formula	space group	system	method	remark	result
oxidative attack of Cl2 on the Ga–As bond of the Ga(OH)2(H2O)–AsH2 cluster model of GaAs in water	-	3 further explicit waters, etchant at 1 mol/L, multistep oxidation	ωB97M-V/C-PCM//B3LYP-D4	this method missed its lab check; includes the metal's uptake of water; the metal may hold too few waters	ΔG(separated reactants → reactant complex) at 25 °C -0.5 kJ/mol; Gibbs energy of the intermediate relative to the separated reactants (with the bond whole and no new group other than water on the metal after the oxidant has split, 25 °C) -176.0 kJ/mol; G(TS2) − G(separated reactants), Ga–Cl forming, Ga–As breaking, 25 °C -165.0 kJ/mol; ΔG of the product complex vs. separated reactants (25 °C) -290.9 kJ/mol
trigonal Ta2N	P-3m1	unsupported Ø 0.65 nm nanowire with [0001] axial orientation, made, 12 atoms per repeat, as Ta8N4, 300 K, current along the wire	PBEsol on rescaled r2SCAN geometries	not checked against measurements	G_ball 1.48 G₀; ballistic conductance per unit cross-sectional area 0.352 ×10¹⁵ S/m²; bulk-normalized ballistic conductance per area 0.386; conductivity ratio σ/σ_bulk assuming equal, constant relaxation times 0.0575; majority-spin fraction of the ballistic conductance 65 %
oxygen vacancy (V_O) in the vicinity of the Al2SiO5/GaN(0001) interface	-	2.4 Å into the amorphous Al2SiO5 from interface 1, the Ga face, (0001), of GaN against Al2SiO5, total charge 0, reaction: Si-Si + H2 → Si-H + H-Si	DFT-r2SCAN	one path at one site in one model; the reactants have a lower arrangement; only H's modes are counted; not checked against measurements	ΔZPE of the forward barrier for H -0.117 eV; zero-point energy of the transition state minus that of the reactant state, with deuterium -0.083 eV; ΔE_ZPE,rev (H) -0.167 eV; ΔZPE‡_rev (D) -0.118 eV; zero-point energy correction to the reaction energy, with hydrogen 0.050 eV; ZPE correction to the reaction energy (D) 0.036 eV
(101) surface of α-cristobalite SiO2 with a single-silanol density of 4.9 nm⁻²	-	C atom (in C9H21O3Ti; bonded to H, O and 2 C; one of 3 alike) of the adsorbed product of the step O-SiMe3* + Ti(OiPr)4 → O-Ti(OiPr)3* + SiMe3(OiPr) (earlier: SiMe3(NMe2) binds at O-H and loses NMe2 as HNMe2), coverage 0.61 per nm²	r2SCAN ΔSCF on r2SCAN+rVV10 geometries	not checked against measurements; the product may have lower forms	core-level C 1s binding-energy shift (relative to C bonded to H, O and 2 C in gaseous Ti(OiPr)4) 0.40 eV; initial-state part of the C 1s shift (relative to C bonded to H, O and 2 C in gaseous Ti(OiPr)4) 0.91 eV; final-state (screening) part of the C 1s shift (relative to C bonded to H, O and 2 C in gaseous Ti(OiPr)4) -0.51 eV
non-crystalline In–Ga–Zn oxide with [In]:[Ga]:[Zn] = 3:1:1	-	H atom (neighbours Zn at 1.61 Å (which has 3 O), In at 2.03 Å (3 O); nearest O at 2.44 and 2.50 Å) at an O vacancy with one H 2.7 Å away (charge -1; as H on metal; the missing O was bonded to 2 In and 1 Ga; the metals nearest to the vacant site are In at 1.5 Å, Ga at 1.7 Å, In at 2.9 Å, Zn at 3.2 Å and In at 3.3 Å)	HSE06 on r2SCAN geometries	such values missed their lab check, which had only other elements; a learned potential made the glass; metals trap two of the electrons, and in HSE06 such forms are almost never as stable as charge +1; includes a lasting rearrangement of the glass	²H quadrupole coupling constant C_Q 0.056 MHz; EFG tensor asymmetry 0.38
zinc-blende ZnS	-	Ag_Zn-V_Zn, in its lowest form at each charge	DFT-r2SCAN	not checked against measurements	V_rel (q = -2, EF = VBM) -2.1 Å³; relaxation volume in charge state -2 with the Fermi level at the conduction band minimum -20.9 Å³; min. slope of formation energy vs. (001) biaxial tensile strain across orientational variants of the defect, q = -2, EF = VBM -6 meV/%; upper bound over defect orientations of the formation energy change per unit tensile biaxial strain in the (001) plane, charge -2, Fermi level at VBM 36 meV/%; lowest slope of formation energy vs. tensile strain among defect orientations, uniaxial stress along [110], charge -2, Fermi level at the valence band maximum -5 meV/%; upper limit over orientations of the formation energy vs. tensile strain slope, uniaxial stress along [110], charge -2, Fermi energy at the valence band edge 42 meV/%
the reaction Rh(MeCp)(chd)* → Rh(chd)* + (MeCp)* on Rh(211) precovered with 7.3 CO per nm²	-	1.78 nm² cell, chd: 1,3-cyclohexadiene	harmonic transition-state theory on r2SCAN+rVV10//rev-vdW-DF2	the same calculation in rev-vdW-DF2 missed its lab check on clean surfaces' barriers; the slab's lower magnetic state isn't used; may be too fast, as any rise to the separated fragments isn't counted	log10 kf(200 °C) in s⁻¹ 7.3; log10 kf(300 °C) in s⁻¹ 8.2; log10 kf(400 °C) in s⁻¹ 8.8; log10 of the unblocked reaction probability per gas-surface encounter at 300 °C (no blocking by the layer) 0.0
MoO2Cl2 adsorbed on GaAs(110), with one OH on each top Ga and one H on each top As	-	coverage 0.74 per nm², intact	r2SCAN+rVV10	the surface is metastable, as it has a lower form; at best metastable, as a reacted form is lower in r2SCAN+rVV10	shortest adsorbate–surface Mo–O distance 2.11 Å; shortest H-bond distance r(H···O), surface-donated 1.93 Å; largest change in Mo-Cl bond length on adsorption 0.104 Å; largest change in Mo-O bond length on adsorption 0.036 Å
hydroxylated α-Al2O3(1-102) surface with 4.1 terminal and 4.1 bridging OH groups per nm²	-	band of the symmetric C-H stretch of CH3 bonded to Si (3 modes per cell) at the reacting site after the step O-H* + SiMe3(NMe2) → O-SiMe3* + HNMe2, 1.2 nm² cell	DFT-PBEsol	not checked against measurements; the product may have lower forms	out-of-plane IR intensity per cell 2.4 km/mol
reaction Zr(cyclo[CCHCHCHCH])(Cp)* → Zr(Cp)* + cyclo[CCHCHCHCH]* on Si-terminated ZrSi2(021) (axes c < a < b)	-	-	rev-vdW-DF2	-	breaking Zr-C bond distance at the TS 3.09 Å; TS imaginary mode frequency with a frozen slab (absolute value) 42 cm^-1; total net Bader charge of the adsorbed species in the TS geometry -0.20 e; ΔE_ZPE‡ for the forward reaction -0.05 eV
wurtzite AlN alloyed with B and Gd at 8.33% and 8.33% of the cation sites, respectively	-	stress-free, one quasi-random Al40B4Gd4N48 cell, uniform polarization reversal through the layered hexagonal structure	DFT-PBEsol	the same calculation in r2SCAN+rVV10 missed its lab check; real films switch at far lower fields	Ec,int from the path's maximum slope, forward direction 27.1 MV/cm; intrinsic switching field from the maximum slope of the energy path, backward 30.3 MV/cm
pristine ruthenium (0001) substrate	-	O atom (bonded to C; one of 2 alike) of intact adsorbed dicobalt hexacarbonyl tert-butylacetylene, coverage 0.63 per nm²	RPBE ΔSCF on r2SCAN+rVV10 geometries	its lab check passed, but had no case like this; partly dissociated, with a bond stretched by over 18%; a charge-transfer final state, so the main line may lie higher	O 1s binding energy (referenced to the Fermi level, calibrated to one measured line) 532.37 eV
orthorhombic HfSi2	Cmcm	substrate-free layer, 0.97 nm thick, parallel to the (010) plane, 6 atomic layers, both faces Si-terminated and cut 2.10 Å above the next Hf layer, 300 K, current along [001]	DFT-r2SCAN	not checked against measurements	ballistic conductance divided by width (Gb/W) 10.1 G₀/nm; ballistic conductance per unit cross-sectional area 0.802 ×10¹⁵ S/m²; bulk-normalized ballistic conductance per area 1.92; conductivity ratio σ/σ_bulk assuming equal, constant relaxation times 1.45
GaN	-	point defect Ir_i, charge +2, spin 1/2, about Cs symmetry, nucleus: Ir with 3 N at 1.74 to 2.18 Å and 4 Ga at 2.33 to 2.73 Å, part of the defect and with the most spin	PBEsol on HSE06 geometries	this charge is never the stable one	spin-up minus spin-down electron count in the atom's Voronoi cell 0.456 electrons
the reactant complex of the gas-phase ligand exchange Mo(CH2CHCH2)4 + AlCl3 → Mo(CH2CHCH2)3Cl + Al(CH2CHCH2)Cl2	-	singlet	ωB97X-D3(BJ)	-	aluminum–carbon distance for the bond that the reaction forms 2.16 Å; Mayer bond order for the aluminum–carbon bond established in the course of the reaction 0.61
amorphous InGaZnO4 (cooled at 3 K/ps)	-	O atom (bonded to 1 In, 1 Ga and 2 Zn; 2.81 Å from the defect) at an O vacancy (charge +2; the missing O was bonded to 1 Ga and 2 Zn; nearest metals Zn at 2.2 Å, Ga at 2.7 Å, Zn at 2.8 Å, Zn at 3.0 Å and Ga at 3.5 Å)	HSE06 on r2SCAN geometries	such values missed their lab check; a learned potential made the glass; includes a lasting rearrangement of the glass	¹⁷O QCC (C_Q) 4.26 MHz
free monolayer of h-BN	-	one impact of a neutral 50 eV Ar atom, incident at 75° from the normal, on a line that passes 1.75 Å from N at the top and 1.78 Å from B at the top, slab at 0 K, at the moment of the greatest force on the projectile	HSE06 on r2SCAN geometries	not checked against measurements; one trajectory, not a mean	potential energy change ΔE_pot from the resting slab and far-off projectile 2.98 eV
wurtzite AlN with Ca on 16.7% of the cation sites and Ti on 16.7% of the cation sites	-	(0001) film at -2% biaxial strain, one quasi-random Al32Ca8Ti8N48 cell, uniform polarization reversal through the layered hexagonal structure	DFT-PBEsol	not checked against measurements	switching barrier Eb 430.3 meV per formula unit; total energy change on polarization reversal with the dopant configuration frozen -5.2 meV per formula unit; Ps along c (ΔP/2) 128.4 μC/cm²
clean Sc2O3(111) slab with the bixbyite structure	-	ligand transfer O* + SF4 → O-SF3* + F*, which hands F to a top Sc atom (originally bonded to 5 O), 1.67 nm² cell	HSE06-D3(BJ)//r2SCAN+rVV10	not checked against measurements; a barrierless path may exist; the ligand ends on another atom	reaction barrier with respect to the adsorbed reactant 0.04 eV; apparent activation barrier relative to the separated reactants -0.95 eV; reverse reaction barrier 0.88 eV
MgO	Fm-3m	Na on Mg's site next to a vacancy of O, charge -1, atom: O with 5 Mg at 2.01 to 2.09 Å and 1 Na at 2.24 Å, 2.2 Å from the defect	r2SCAN ΔSCF	such values missed their lab check	O 1s core-electron binding energy shift (ΔCEBE) relative to the pristine lattice -0.80 eV; initial-state contribution to the O 1s core-level shift relative to the perfect crystal -0.84 eV; final-state term of the O 1s CLS (referenced to the defect-free bulk) 0.04 eV
homogeneous gas-phase protolytic reaction between SnCl2I2 and HI producing SnClI3 and HCl	-	-	ωB97M-V//ωB97X-D3(BJ)	-	Eckart tunnelling factor κ at 100 °C for the highest TS 1.3; Eckart tunnelling factor κ at 200 °C for the highest TS 1.2; Eckart tunnelling factor κ at 300 °C for the highest TS 1.1; Eckart tunnelling factor κ at 400 °C for the highest TS 1.1
wurtzite GaN alloyed with Zn and Ge at 12.5% and 12.5% of the cation sites, respectively	-	stress-free, one quasi-random Ga36Zn6Ge6N48 cell, single domain	r2SCAN+rVV10	this method missed its lab check	d33 piezoelectric coefficient 2.6 pm/V; d31 piezoelectric coefficient -1.4 pm/V; d15 piezoelectric coefficient -3.3 pm/V; thin-film piezoelectric coefficient d33,f along c, substrate-clamped 1.90 pm/V
pristine (111) facet of Al	-	ordered monolayer of the carboxylic acid C11H5F17O2 (R-COOH → RCOO* + ½ H2, R = 1H,1H,2H,2H-perfluorodecyl)	rev-vdW-DF2	this kind of calculation missed its lab check	energetically most favorable coverage on a per-molecule basis (out of 2.42, 2.9 and 3.63) 2.90 molecules/nm²
GaF3(01-12), fivefold site	-	reaction GaBr2* + F* + HBr(g) → GaBr3* + HF(g) at a top Ga atom (originally bonded to 5 F), 2.01 nm² cell	ωB97M-V//r2SCAN+rVV10	not checked against measurements; a state may be metastable	reaction energy of the ligand uptake step 0.78 eV
reconstructed clean monoclinic HfO2(001) after O → 2 Cl replacement at a density of 5.7 per nm²	-	recoil ejection of HfCl2 from the surface, kick along the outward normal to the group HfCl2 as a whole, which has 1 Hf-O and 2 Hf-Cl bonds to the surface and whose Hf lies 1.98 Å below the highest atom, 1.06 nm² cell at 0 K, one trajectory after a recoil of 3.963 eV	r2SCAN molecular dynamics	may be off, as the trajectory didn't conserve energy well	change in potential energy ΔU at t = 32.04 fs 1.05 eV; change in potential energy ΔU at t = 77.04 fs 1.97 eV; change in potential energy ΔU at t = 155.04 fs 2.79 eV; change in potential energy ΔU at t = 248.04 fs 2.82 eV; change in potential energy ΔU at t = 353.03 fs 2.89 eV; change in potential energy ΔU at t = 485.03 fs 3.14 eV
transition state of the gas-phase silylation Ti(CH3)2Cp2 + SiH4 → Ti(SiH3)(CH3)Cp2 + CH4	-	singlet path	ωB97X-D3(BJ)	-	distance between the H and C atoms of the bond being made 1.54 Å; Mayer bond order of the developing hydrogen–carbon bond 0.23
slab model of the orthorhombic Pca21 ZrO2 (011) surface (free-standing, 8 cation layers)	-	polar axis c, at -1.5% biaxial strain, with 1 × (OH⁻ added on the positive face and H⁺ added on the negative face) per 37 Å² cell	r2SCAN on r2SCAN+rVV10 geometries	not checked against measurements; the bare film is only metastable	adsorption energy ΔE_ads of H2O on the bare slab, normalized per pair of surface charges added (negative if stabilizing) -3.376 eV
homogeneous gas-phase protolytic reaction between Nb(OH)Cl4 and H2O producing Nb(OH)2Cl3 and HCl	-	-	ωB97M-V//ωB97X-D3(BJ)	-	Eckart tunnelling factor κ at 100 °C for the highest TS 1.2; Eckart tunnelling factor κ at 200 °C for the highest TS 1.1; Eckart tunnelling factor κ at 300 °C for the highest TS 1.1; Eckart tunnelling factor κ at 400 °C for the highest TS 1.1
(2×2)-O_fcc/Pt(111) at θ_O = 0.25	-	Ru atom (in C5H5Ru; bonded to 5 C, and to O and 2 Pt of the surface) of the adsorbed product of the step RuCp2 → Ru(C5H5)* + C5H5*, coverage 0.94 per nm²	RPBE ΔSCF on r2SCAN+rVV10 geometries	its lab check passed, but had no case like this; the program warned about the relaxation's electronic state; its calibration, in a metal, may not carry over; the product may have lower forms; less sure for a transition metal in a compound	Ru 3d5/2 binding energy (referenced to the Fermi level, calibrated to one measured line) 280.20 eV
C-type Y2O3	-	point defect Ge_Y, on the Y site with 6 O neighbours at a mean 2.28 Å, net spin 0 μB at charge -1 and 1 μB at charge -2, in a metastable form at charge -1	DD-r2SCAN	one vibration describes it poorly; such values missed their lab check	Huang–Rhys S of the final charge state -1 after a vertical transition at the geometry of charge state -2 60; effective phonon energy ħΩ in charge state -1, along the -1/-2 configuration coordinate 22 meV; Huang–Rhys S of the final charge state -2 after a vertical transition at the geometry of charge state -1 69; effective phonon energy ħΩ in charge state -2, along the -1/-2 configuration coordinate 21 meV
3-atom Ti cluster on β-Si3N4(10-10) with 4.5 NH2 and 4.5 NH per nm²	-	lowest form found, unreacted with the surface	r2SCAN+rVV10	this method missed its lab check; may include a change of the surface itself; rests on an intact structure that is metastable against reacting with the surface; the flat form isn't level	energy gain per atom on clustering of isolated adatoms (positive if clustering is favorable) 1.14 eV; single-atom removal energy, referenced to an isolated adatom on the surface 2.47 eV; E/atom above the bulk metal 2.27 eV; binding energy per atom relative to free atoms (positive = bound) 2.61 eV
rhombohedral LiTaO3	R3c	LiNbO3-type structure, in biaxial tension in (0001), equal strains in the plane, free along its normal	DFT-r2SCAN	the structure may change to another form before the highest stress; past the first instability in r2SCAN	in-plane normal stress component parallel to [2-1-10] at the stress maximum (positive if tensile) 26.8 GPa; normal stress along the in-plane direction transverse to [2-1-10] at the highest stress (tensile positive, compressive negative) 26.8 GPa; shortest Li–O bond length at peak stress among bonds present in the unstrained crystal 2.41 Å; largest separation of initially neighbouring lithium and oxygen atoms at the highest stress reached 3.19 Å; shortest Ta–O bond length at peak stress among bonds present in the unstrained crystal 1.9 Å; largest separation of initially neighbouring tantalum and oxygen atoms at the highest stress reached 2.33 Å